Calculated properties

Crystal & Case & Method & Remark & Minimum incident He ion energy to reach the recoil threshold [eV] & Minimum incident Ne ion energy to reach the recoil threshold [eV] & Minimum incident Ar ion energy to reach the recoil threshold [eV] & Minimum incident Kr ion energy to reach the recoil threshold [eV] & Minimum incident Xe ion energy to reach the recoil threshold [eV] & Electron beam energy at the knock-on threshold [keV] \\
\hline
rearranged form of bare monoclinic HfO2(001) & recoil ejection of O from the surface, kick 25° from the outward normal at a random open azimuth to the O atom, which has 2 O-Hf bonds to the surface and is outermost, 1.06 nm² cell at 0 K & r2SCAN molecular dynamics & not checked against measurements; from the kinematics of one elastic head-on hit from behind, so not a sputtering threshold & 16.5 & 10.7 & 12.9 & 19.6 & 27.2 & 71.8 \\
(100) surface of TiN, initially bare, with 2.8 fluorine atoms added per square nanometer & recoil ejection of F from the surface, kick along the outward normal to the F atom, which has 1 F-Ti bond to the surface and is outermost, 0.71 nm² cell at 0 K & r2SCAN molecular dynamics & not checked against measurements; the fragment may still share charge with the slab where its flight was stopped; from the kinematics of one elastic head-on hit from behind, so not a sputtering threshold & 10.8 & 6.21 & 7.10 & 10.3 & 14.0 & 51.2 \\